EAM (force field) predicts that Co2Fe5 (space group Fmmm) ((001) plane strained biaxially by +0.8%) has an elastic strain energy of 1.553 meV/atom and a half-trace of the in-plane stress tensor (compression negative) of 2.654 GPa.
MACE-MPA-0 (machine-learned potential) predicts that NiFeO2 (space group P4/mmm) ((001) plane strained biaxially by -2.25%) has an elastic strain energy of 9.462 meV/atom and a half-trace of the in-plane stress tensor (compression negative) of -7.069 GPa.
LDA predicts that matlockite PbFCl ((001) plane strained biaxially by -1.5%) has an elastic strain energy of 2.377 meV/atom and a half-trace of the in-plane stress tensor (compression negative) of -1.351 GPa.
PET-OMat-S (machine-learned potential) gives PZO (space group Amm2) ((010) plane strained biaxially by +1.6%) an elastic strain energy of 4.632 meV/atom and a half-trace of the in-plane stress tensor (compression negative) of 2.956 GPa.
GGA-PBE gives Al3YO6 (space group C2/m) ((001) plane strained biaxially by +0.75%) an elastic strain energy of 1.167 meV/atom and a half-trace of the in-plane stress tensor (compression negative) of 2.383 GPa.
Stillinger-Weber (force field) gives Zn5SSe2Te2 (space group R3m) (-1.2% uniaxial strain along [11-20]) an elastic strain energy of 1.261 meV/atom and a uniaxial stress (tension positive) of -1.363 GPa.
PET-OMAD-S+D3(BJ) (machine-learned potential) predicts that Cd2Y2RbKAs4 (space group Cm) ((001) plane strained biaxially by +3%) has an elastic strain energy of 10.81 meV/atom and a half-trace of the in-plane stress tensor (compression negative) of 2.170 GPa.
GGA-PBEsol gives ferruccite (sodium fluoroborate) (space group Cmcm) ((100) plane strained biaxially by +0.5%) an elastic strain energy of -0.001 meV/atom and a half-trace of the in-plane stress tensor (compression negative) of 0.285 GPa.
rigid-ion Morse (force field) gives α-quartz silica ((10-10) plane strained biaxially by +1.2%) an elastic strain energy of 1.120 meV/atom and a half-trace of the in-plane stress tensor (compression negative) of 1.152 GPa.
GFN1-xTB (tight binding) predicts that zirconium diselenide (space group P-3m1) (under uniaxial strain of -4.5% in the [11-20] direction) (remark: doubtful: it relaxed to a cell whose proportions differ from the given one's by over 8%) has an elastic strain energy of 12.05 meV/atom and a uniaxial stress (tension positive) of -3.608 GPa.
GGA-PBEsol predicts that Ge5SiN8 (space group I-4) ((001) plane strained biaxially by +1.2%) has an elastic strain energy of 2.522 meV/atom and a half-trace of the in-plane stress tensor (compression negative) of 3.225 GPa.
LDA gives HgCdS2 (space group P3m1) ((0001) plane strained biaxially by +1.5%) an elastic strain energy of 3.203 meV/atom and a half-trace of the in-plane stress tensor (compression negative) of 1.385 GPa.
GGA-PBE predicts that CoAuC2Se2 (space group Pc) (-1.5% biaxial strain in the (001) plane, other dimensions held) has an elastic strain energy of 5.323 meV/atom and a half-trace of the in-plane stress tensor (compression negative) of -4.433 GPa.
GGA-PBEsol predicts that Al2CS (space group P3m1) ((11-20) plane strained biaxially by -1.6%) has an elastic strain energy of 5.640 meV/atom and a half-trace of the in-plane stress tensor (compression negative) of -3.471 GPa.
SevenNet-0 (machine-learned potential) gives Sn2Hf2S7Se (space group Cm) ((001) plane strained biaxially by +1%) an elastic strain energy of 1.076 meV/atom and a half-trace of the in-plane stress tensor (compression negative) of 0.711 GPa.
r²SCAN predicts that strontium cerate (space group P3m1) ((0001) plane strained biaxially by -2%) has an elastic strain energy of 9.799 meV/atom and a half-trace of the in-plane stress tensor (compression negative) of -5.264 GPa.